Crystal & Space group & System & Functional & Remark & Trap level E$_t$ − E$_v$ (−/2−) [eV] & Trap depth E$_c$ − E$_t$ (−/2−) [eV] \\
\hline
AlGa$_3$P$_4$ & P$\bar{4}$3m & Ru incorporated on the Ga sublattice, an ordered alloy & r²SCAN with HSE06 band edges & less sure for a partly filled d or f shell; a charge may not be stable & 2.04 & 0.25 \\